According to TASK, the nitrogen vacancy with an added fluorine atom near the interface of Si3N4 deposited on the polar faces of GaN (a-Si3N4/GaN(0001) Ga-face, interface 1, 3.4 Å into the a-Si3N4) (remark: one site in one model; shallow levels aren't counted) has a stable charge state q at E_F = E_V (GaN) of 2 e and a stable charge state for the Fermi level at the GaN conduction band minimum of 0.00 e.